formula & symmetry & case & theory & remark & reciprocal of the direction-averaged inverse hole effective mass [mₑ] \\
\hline
tetragonal ordered AlP₀.₂Sb₀.₈ & No. 82 & P = 1.5 GPa & TASK & - & 0.293 \\
KAuCl4 & P21/c & +0.8% uniaxial strain along [010] & r²SCAN & doubtful & 3.042 \\